DFT-r2SCAN run on Ti3Co2PtSi3 in #8, uniaxially strained by +3% along [001] finished: lattice constant a = 13.05 Å, unit-cell parameter b = 3.820 Å, unit-cell parameter c = 5.522 Å, ρ_calc = 6.667 g/cm^3, mean nearest-neighbour distance = 2.357 Å, smallest first-neighbour distance of platinum = 2.453 Å
vdW-DF3-opt2 run on Ag3Bi2 in #12 finished: near-Fermi-level density of states (DOS, window half-width ≈ 0.2 eV) = 0.382 states/eV per atom
MACE-MPA-0 (machine-learned potential) run on Eu2AgAuAs2 in #187, uniaxially strained by +3% along [1-100] finished: energy relative to the unstrained structure = 4.736 meV/atom, tension-positive uniaxial stress = 2.041 GPa
MACE-MPA-0 (machine-learned potential) run on Ir3Fe3Pt in Cmcm finished: volume per atom = 13.8 Å3/atom
DFT (LDA) run on beta-PbO2, (110) in-plane biaxial strain of -0.5% finished: energy relative to the unstrained structure = 1.049 meV/atom, half-trace of the in-plane stress tensor (compression negative) = -2.027 GPa
EV93 run on Sr2In2O2S3 in #12 finished: electron effective mass m* = 0.31 m0
SevenNet-l3i5 (machine-learned potential) run on HfRuGe in #62, (100) in-plane biaxial strain of -1% finished: volume per atom = 16.7 Å3/atom
MEAM (force field) run on Mn3Fe4Co in #10 finished: lowest ω_opt(Γ) (< 0 if imaginary) = 68.05 cm-1
evGW0@r2SCAN run on HfIn2F8 in #12 finished: theoretical Eg = 6.63 eV
MACE-MPA-0 (machine-learned potential) run on Y3Pd2Al7 in #166 finished: volume per atom = 19.0 Å3/atom
DFT-r2SCAN run on IrCo2Cu2Al5 in #12 finished: lattice constant a = 11.96 Å, unit-cell parameter b = 3.975 Å, unit-cell parameter c = 6.652 Å, ρ_calc = 7.085 g/cm^3, mean nearest-neighbour distance = 2.434 Å, lattice angle β of the conventional cell = 122.0 degrees
DFT-r2SCAN run on CrWN2 in Cm finished: near-Fermi-level density of states (DOS, window half-width ≈ 0.4 eV) = 0.362 states/eV per atom, largest local magnetic moment (spin contribution) = 2.743 μB
rev-vdW-DF2 run on TiPt2S3Se3 in #156 finished: near-Fermi-level density of states (DOS, window half-width ≈ 0.2 eV) = 0.189 states/eV per atom
PET-OMat-S (machine-learned potential) run on La2ScAg in #139 finished: volume per atom = 28.9 Å3/atom
DFT-PBEsol run on NbMoN2 in #166 finished: near-Fermi-level density of states (DOS, window half-width ≈ 0.2 eV) = 0.642 states/eV per atom, Fermi velocity averaged over the Fermi surface = 5.522 10⁵ m/s
DFT-r2SCAN run on WCu3 in #59, in the unit cell of WNi3 finished: mean nearest-neighbour distance = 2.439 Å, Cu-site bond length averaged over the 12 nearest neighbours = 2.536 Å
DFT-HSE06 run on Cu2MgSnS3Se in #9 (remark: doubtful) finished: theoretical Eg = 0.35 eV
OFR2 run on RbMgCuTe2 in #119, +3% axial strain along [110] at fixed cross-section finished: electron effective mass m* = 0.19 m0
PBEsol+DMFT run on C4Cl3CoO4Sn in #146 finished: largest persistent d-electron local moment in the paramagnet = 0.011 μB, largest instantaneous d-shell moment m_inst = 1.278 μB
revTPSS run on InGaMgO4 in #160, (0001) in-plane biaxial strain of +1.6% finished: energy relative to the unstrained structure = 4.362 meV/atom, half-trace of the in-plane stress tensor (compression negative) = 3.961 GPa
SevenNet-0 (machine-learned potential) run on MgInAsSe in #160 finished: bulk modulus B0 = 41 GPa
DFT-r2SCAN run on LaYMgAl in #99 finished: near-Fermi-level density of states (DOS, window half-width ≈ 0.2 eV) = 0.661 states/eV per atom, Fermi velocity averaged over the Fermi surface = 2.662 10⁵ m/s
DFT-HSE06 run on InGaB2N4 in P3m1 finished: volume per atom = 9.4 Å3/atom
MACE-MPA-0 (machine-learned potential) run on Ru2NiSi2 in #107 finished: elastic tensor component C44 = 94.43 GPa, isotropic Poisson ratio (VRH) = 0.328, polycrystalline longitudinal sound velocity = 6.647 km/s, polycrystalline transverse sound velocity = 3.365 km/s, ΘD (elastic) = 487.5 K
DFT-PBEsol run on Ta6Pd7 in #166 finished: bulk modulus B0 = 230 GPa
HISS run on MnCo2Ge in Fm-3m, -2% biaxial strain in the (111) plane finished: net magnetic moment μ = 1.91 μB/atom [expt.: unstrained MnCo2Ge (Heusler, Fm-3m): saturation moment per atom 1.23 μB]
MACE-MPA-0 (machine-learned potential) run on RuCo2IrRh2Al6 in #25, 33% unlike-species pairs, Pmm2 ordering finished: volume per atom = 13.0 Å3/atom
SevenNet-0 (machine-learned potential) run on ordered In0.5Ga0.5As0.75Sb0.25 in #42 finished: lowest ω_opt(Γ) (< 0 if imaginary) = 59.31 cm-1
DFT-r2SCAN run on Sc3Tl in #221 finished: lowest ω_opt(Γ) (< 0 if imaginary) = 116.7 cm-1
vdW-DF run on AlBiS in Cmc21, -3% biaxial strain in the (001) plane finished: near-Fermi-level density of states (DOS, window half-width ≈ 0.2 eV) = 0.147 states/eV per atom, half-trace of the in-plane stress tensor (compression negative) = -2.741 GPa
DFT-PBEsol run on Ag3BrI2 in #44 finished: volume per atom = 31.9 Å3/atom
r2SCAN+SOC run on Sc4SnTe3 in #221, in the unit cell of Sc4GeTe3 finished: near-Fermi-level density of states (DOS, window half-width ≈ 0.2 eV) = 0.436 states/eV per atom